Calculations on UCu2Si2 (P4/nmm) (+2% biaxial strain in the (100) plane) with GGA-PBEsol yield a cell parameter along the c axis of 9.714 Å, a calculated density of 9.034 g/cc, a mean NN distance of 2.468 Å, a smallest first-neighbour distance of uranium of 3.033 Å, a longest U–X distance (X = first-shell neighbor) of 3.208 Å and an out-of-plane strain ε⊥ for the (100) orientation of -2.061 %.